DFT results

- strained Si(111) (−2.5%) functionalized with ⅔ monolayer of H and ⅓ monolayer of I: PBEsol grafting energy -0.271 eV per site